Within PET-OMAD-S (machine-learned potential), Hf2Nb4ScZr [Cmm2] (ordered, space group Cmm2, 67% unlike pairs) is found to have an energy relative to the Cmm2 order with 0% unlike pairs of 0.065 meV/atom.